HfSeTe, 2D form, biaxial in-plane strain ε = +1.2% by HSE06 => ionization potential (IP) 5.17 eV
W2S3Se, 2D form by HSEsol (remark: doubtful) => ionization potential (IP) 5.76 eV
SnZrS4, 2D form by PBE => ionization potential (IP) 6.66 eV
HfSnS4, 2D form by r2SCAN => ionization potential (IP) 6.94 eV
GeSb2S4, sheet by LDA (remark: doubtful) => ionization potential (IP) 5.05 eV
Sb2Te3, 2D form, -0.8% uniaxial strain along the shortest lattice vector by LDA => ionization potential (IP) 5.08 eV
Bi2Te2Se, 2D form, biaxial in-plane strain ε = -0.75% by PBE+rVV10L => ionization potential (IP) 5.37 eV
ZrSnS2Se2, sheet, -1% biaxial strain in its plane by r2SCAN => ionization potential (IP) 6.47 eV
BiSb3Te6, 2D form by SCAN => ionization potential (IP) 5.14 eV
Hf3S5Se, 2D form, biaxial in-plane strain ε = +0.75% by RPBE => ionization potential (IP) 6.30 eV
Bi2Te3, 2D form by SCAN => ionization potential (IP) 5.38 eV
WMoS4, 2D form, biaxial in-plane strain ε = +4% by PBE => ionization potential (IP) 5.58 eV